{"formula": "metathesis reaction Ga(C2H5)3 + SiH2Cl2 → Ga(C2H5)2Cl + SiH2ClCH2CH3 in the gas phase", "xc": "PW6B95-D3(BJ)//ωB97X-D3(BJ)", "remark": "not checked against measurements", "activation enthalpy at 298 K relative to the separated reactants on the singlet surface [kJ/mol]": 67.5}
{"formula": "amorphous InZnO_x (In/Zn = 1/2)", "case": "O atom (bonded to 1 In and 2 Zn; 2.89 Å from the defect) at interstitial H (charge -1; as H on metal; nearest metals Zn at 1.7 Å, Zn at 1.8 Å, In at 2.1 Å, Zn at 3.1 Å and Zn at 3.7 Å)", "xc": "HSE06 on r2SCAN geometries", "remark": "such values missed their lab check; a learned potential made the glass; usually not the lowest form at this charge", "nuclear quadrupole coupling constant C_Q of ¹⁷O [MHz]": 2.68}
{"formula": "a parallel bilayer of BN in Ab Bc stacking", "case": "sites lettered from the bottom, anions in capitals, in an applied vertical field D/ε0, positive upward, atoms held fixed", "xc": "rev-vdW-DF2", "remark": "not checked against measurements", "slope of the potential step versus applied field (out-of-plane electronic polarizability per unit area divided by ε_0) [Å]": 4.20}
{"formula": "a shorted capacitor of polar (Pca21) Hf0.5Zr0.5O2 (001) between Mo(110) electrodes", "case": "8 cation planes thick, ordered alloy, bcc Mo strained to fit the film, abrupt single-domain model, polarization counted from cubic fluorite, with 1 O removed for each outermost cation at its top interface, polarized toward the top interface, planes counted from the interface that the polarization points away from", "xc": "r2SCAN+rVV10", "remark": "not checked against measurements", "average Bader charge of the cations in cation plane 1 [e]": 2.42, "average Bader charge of the cations in cation plane 2 [e]": 2.67, "average Bader charge of the cations in cation plane 3 [e]": 2.67, "average Bader charge of the cations in cation plane 4 [e]": 2.67, "average Bader charge of the cations in cation plane 5 [e]": 2.67, "average Bader charge of the cations in cation plane 6 [e]": 2.67}
{"formula": "the gas-phase dissociative electron attachment e⁻ + Co(SiCl3) → Co⁻ + SiCl3", "xc": "r2SCAN-D4//ωB97X-D3(BJ)", "remark": "not checked against measurements", "E_th (thermochemical, 0 K) [eV]": 1.66}
{"formula": "amorphous In-Zn oxide (In:Zn = 5:1)", "case": "O atom (bonded to 3 In and 1 Zn; 2.79 Å from the defect) at an O vacancy holding two H (charge 0; as two H on metals; the missing O was bonded to 3 In; nearest metals In at 2.0 Å, In at 2.1 Å, In at 2.3 Å, In at 2.8 Å and In at 3.3 Å)", "xc": "LAK on r2SCAN geometries", "remark": "such values missed their lab check; a learned potential made the glass; the sign means little, as η is near 1", "nuclear quadrupole coupling constant C_Q of ¹⁷O [MHz]": 1.66}
{"formula": "gas-phase dissociative ionization e⁻ + InMe(PH3) → InMe + PH3⁺ + 2 e⁻", "xc": "ωB97M-V//ωB97X-D3(BJ)", "remark": "not checked against measurements", "E_th (thermochemical, 0 K) [eV]": 9.97}
{"formula": "CsCl-type RuAl(110) / 4 atomic planes of hcp Ti(0001) / CsCl-type RuAl(110) junction", "case": "stacking sequence from the bottom, 6:10:6 surface-cell match, coherency strain at most 1.1%, relative azimuthal rotation of close-packed rows between neighbours 19° then 19°", "xc": "r2SCAN", "remark": "an idealized interface", "interlayer spacing (between the Ti and the upper RuAl) [Å]": 2.28, "min. interfacial d(Ti-Al) (Ti layer to top RuAl) [Å]": 2.63, "min. interfacial d(Ti-Ru) (Ti layer to top RuAl) [Å]": 2.32}
{"formula": "reaction Al(hfac)(CH3)* → Al(CH3)* + hfac* on Rh(111)", "case": "hfac: hexafluoroacetylacetonate", "xc": "rev-vdW-DF2", "remark": "this method missed its lab check", "forward barrier E_a,fwd, referenced to the adsorbed reactant [eV]": 1.24}
{"formula": "bare Mo(110)", "case": "H2O adsorbed on a full inhibitor layer of acetic acid (bound by AcOH → C2H3O* + O* + ½ H2; 3.9 per nm²), 1.54 nm² cell", "xc": "RPBE//r2SCAN+rVV10", "remark": "r2SCAN+rVV10 missed its lab check on layers' densities and losses", "E_ads of the molecule (negative = bound) [eV]": -0.06}
{"formula": "ordered In0.125Al0.875N", "sg": "Cm", "case": "Mn_Al center, alloy with ordered site occupancy, 4b crystallographic site with 4 adjacent nitrogen atoms, 1.90 Å away on average", "xc": "DD-RSH-CAM", "nearest-neighbour distance d_NN of Mn (neighbour: N), charge -1 [Å]": 2.09, "Mn displacement from the ideal lattice site, charge state -1 [Å]": 0.03}
{"formula": "hydroxylated m-ZrO2(-111) with 4.5 × 10¹⁴ bridging OH/cm²", "case": "reaction O-H* + Ru(EtCp)2 → O-Ru(EtCp)* + EtCpH (Ru(EtCp)2 = bis(ethylcyclopentadienyl)ruthenium) at a full inhibitor layer of butanal (bound by butanal + H* → C4H9O*; 3.0 per nm²), less one molecule per cell,, 1.33 nm² surface unit cell", "xc": "optB88-vdW//r2SCAN+rVV10", "remark": "not checked against measurements; the separated products may be too high", "reaction energy from the separated reactants to the separated products [eV]": 1.19}